Task: estimate the DFT (LDA) result for monoclinic Y$_4$Mg$_3$Ir$_2$ (space group P2/m).
Answer: density 6.39 g/cm³, energy above competing phases 36 meV/atom and states at Fermi level 0.71 per eV per atom

Q: What does DFT (r2SCAN) give for orthorhombic TaNbW (space group Fmm2)?
A: The net moment is 0.00 μB/atom.

Task: estimate the DFT (r2SCAN) result for LaVO4 (space group P21/c) (temperature: 300).
Answer: lattice thermal conductivity in its best direction at 300 K by the Boltzmann equation in r2SCAN 2.55 W/(m K), mean lattice thermal conductivity with one isotope of each element at 300 K by the Boltzmann equation in r2SCAN 2.21 W/(m K), share of the heat-carrying phonons' scattering that is by four-phonon collisions at 300 K by the Boltzmann equation in r2SCAN 8.2 %, free path beyond which half of the heat is carried at 300 K by the Boltzmann equation in r2SCAN 10.4 nm, lattice thermal conductivity along a at 300 K by the Boltzmann equation in r2SCAN 1.95 W/(m K) and lattice thermal conductivity along b at 300 K by the Boltzmann equation in r2SCAN 2.13 W/(m K)

Task: estimate the HSE06 with spin-orbit coupling where it matters result for monoclinic Zn$_3$SbI$_2$Cl (space group Pm).
Answer: mean electron mass 0.26 m_e

Task: estimate the hybrid DFT (HSE06) result for tetragonal AgAlSnS$_4$ (space group I-4).
Answer: calculated band gap 2.82 eV

Q: What does DFT (r2SCAN) give for spinel CdGa2O4 (space group Fd-3m)?
A: The shear modulus is 59 GPa and the Young's modulus is 159 GPa.

Q: What does DFT (r2SCAN) give for tetragonal LaIrP (space group I4$_1$md)?
A: The net moment is 0.00 μB/atom.

Q: What does DFT (r2SCAN) give for tetragonal Fe$_6$CoGe (space group P4/mmm)?
A: The density is 8.16 g/cm³, the energy above competing phases is 31 meV/atom, the cohesive energy is 4.65 eV/atom and the states at Fermi level is 0.56 per eV per atom.

Task: estimate the DFT (r2SCAN) result for the (411) surface plane of cubic Cr (chromium) (space group Im-3m).
Answer: work function 3.69 eV
When Cr (Im-3m) is measured, the work function is 4.51 eV (mean of literature values).

Q: What does DFT (r2SCAN) give for cubic antiperovskite Ca$_3$PN?
A: The net moment is 0.00 μB/atom.

Task: estimate the DFT (r2SCAN) result for the (210) surface plane of orthorhombic CaMnO$_3$ (calcium manganite) (space group Pnma).
Answer: surface energy 1.56 J/m2

Q: What does r²SCAN+rVV10 give for the (112) surface plane of tetragonal Ti$_2$NbZn (space group I4/mmm)?
A: The work function is 4.48 eV.